Calculated properties

formula & symmetry & case & functional & remark & theoretical energy gap [eV] & observed \\
\hline
Y3InN4 & R-3m & - & DFT (PBEsol) & - & 0.85 & - \\
BiInSb$_{4}$Te$_{9}$ & - & 2D slab, -1.6% biaxial strain in its plane & HSE06@PBE & doubtful: the k-points may have missed a band edge, or a crossing of bands & 0.66 & - \\
Hg$_{2}$TeS & P4/mmm & on the lattice of In2TeS & PW91 & - & 0.00 & - \\
scandium aluminum nitride (Sc$_{4}$AlN$_{5}$) & R$\bar{3}$m & - & DFT (PBE) & doubtful: the gap is so narrow that the bands may be crossed or inverted & 0.13 & - \\
GeTeSe4 & Cmmm & at 1.5 GPa & HSE06 hybrid DFT & - & 0.00 & - \\
lithium tantalum niobium oxide (Li$_{2}$TaNbO$_{6}$) & R$\bar{3}$ & - & DFT (PBE) & - & 2.88 & - \\
magnesium cadmium zinc oxide (Mg$_{2}$CdZnO$_{4}$) & P4/mmm & +2% biaxial strain in the (110) plane & LAK & - & 1.08 & - \\
HgZnTe2 & P3m1 & +0.75% biaxial strain in the (0001) plane & r2SCAN meta-GGA & - & 0.25 & - \\
PbGeSSe & R3m & - & HSE06 hybrid DFT & - & 0.47 & - \\
Mg$_{2}$AsF & R$\bar{3}$m & at 10 GPa & DFT-LDA & - & 0.95 & - \\
Hf3TiSe8 & - & sheet, -0.5% uniaxial strain in its plane, at right angles to a shortest lattice vector & HSE06 hybrid DFT & - & 0.90 & - \\
antimony sulfide & - & 2D slab, +1.2% uniaxial strain along a shortest lattice vector & HSE06@PBE & - & 1.14 & - \\
cubic perovskite sodium tantalate & - & - & PBE+SOC & - & 2.09 & NaTaO3 (perovskite, Pnma): band gap 4.0 eV (powder, solid-state synthesis at 850 °C) \\
lithium scandium iron oxide (LiScFe$_{2}$O$_{4}$) & P4/mmm & at 6 GPa & DFT (PBE) & - & 0.00 & - \\
M'-type lutetium tantalate & - & - & HSE06@PBE & - & 6.01 & - \\
NiSnCl6 & R3 & - & r2SCAN0 & - & 5.01 & - \\